Computed values

Formula  Symmetry  Case  Theory  Remark  Result
Nb4Pt5Sn5  I-4  neutral Pt monovacancy (V_Pt) (8-fold site), supercell size: 28 atoms, reference: pure elements  GGA-PBEsol  -  formation energy 4.0 eV
Hf6Sb2V  P31m  -  vdW-DF2  -  average DOS within approximately ±0.4 eV of the Fermi level 0.796 states/eV per atom
MgPb7SSe7  Cm  -  HSE06  doubtful: it includes the strain energy of another functional's geometry  energy of mixing ΔE_mix (reference states: MgPb7Se8 and MgPb7S8, both in space group C2/m) 2.725 meV atom⁻¹
YGe  Pnma  (100) surface, 7.9 Å film  r²SCAN  -  work function Φ 2.4 eV
SrTa2V2O11  Cm  Re substituting for Ta (site 2 of 2), 1 in 4  N12  doubtful: it includes the strain energy of another functional's geometry  energy of substitution 5.7 eV
L10 FeNi  P4/mmm  W dopant on a Fe site (W_Fe), 1 in every 16 substituted  r²SCAN  -  lattice parameter a 2.512 Å; cell length c 3.571 Å; mean distance between the dopant and its 12 nearest neighbours 2.541 Å; ΔV_atom/V_atom 0.982 %
D019 MoCo3  P63/mmc  Sb substituting for Mo, 1 in 6  PBEsol+DMFT  -  largest persistent d-electron local moment in the paramagnet 0.275 μB; maximum instantaneous local moment of a d shell 1.779 μB
Ge3SSeSnTe2  Pm  -  M06-2X  doubtful: the k-points may have missed a band edge, or a crossing of bands  calculated bandgap 2.2 eV
L10 RhV(110) surface  -  film thickness 9.5 Å  vdW-DF  -  average DOS within approximately ±0.2 eV of the Fermi level 1.131 states/eV per atom
CoIr3Pt4Si4  I-42m  -  LDA  doubtful: it includes the strain energy of another functional's geometry  E_f -0.5 eV/atom
CuGaIrPd(110) surface  F-43m  film thickness 6.3 Å  BEEF-vdW  doubtful: it includes the strain energy of another functional's geometry  surface energy γ 1.5 J/m^2
IrTa  Pmma  -  HSE03  -  average DOS within approximately ±0.4 eV of the Fermi level 0.660 states/eV per atom
PdRuSb  F-43m  -  HSE06  -  Poisson's ratio (Hill) 0.357; longitudinal acoustic velocity (polycrystalline average) 4.879 km s⁻¹; transverse sound velocity v_t of the polycrystalline aggregate 2.299 km s⁻¹; θ_D^el 293.0 K
PtCoGe  -  (010) film, about 9 Å thick (on the ordered crystal's own axes)  GGA-PBEsol  -  average DOS within approximately ±0.2 eV of the Fermi level 0.951 states/eV per atom
ordered Ta0.5Nb0.5As  Pc  -  r²SCAN  -  calculated bandgap 0.0 eV
Nb5PdV3  Imm2  -  BEEF-vdW  -  V/N 16 Å3/atom
Br6CsMnY(11-20) surface  P312  film thickness 14.0 Å  r²SCAN  -  calculated bandgap 3.4 eV
CoMnRhTi  F-43m  -  MACE-MPA-0 (machine-learned potential)  -  E_f -0.4 eV/atom
NaH3O2  Pbca  sheet, 2 layers  HSE06+D3  doubtful  hole effective mass m_h* harmonically averaged over directions 6.471 m_0
D019 WIr3  P63/mmc  (10-10) surface, 14.3 Å film  r²SCAN  -  work function Φ 5.1 eV
C4NZr5(010) surface  Immm  film thickness 9.3 Å  r²SCAN  -  average DOS within approximately ±0.2 eV of the Fermi level 0.213 states/eV per atom
Mg4Au5Cu  P4/mmm  -  r²SCAN  doubtful: the k-mesh, or the interpolation on it, may be too coarse  lattice parameter a 3.247 Å; cell length c 15.97 Å
Ca3NiPd  P21/m  -  optB88-vdW  -  E_f -0.5 eV/atom
La2Ru2Ga2C  C2/m  (100) surface, 12.9 Å film  MACE-MPA-0 (machine-learned potential)  -  surface energy γ 1.5 J/m^2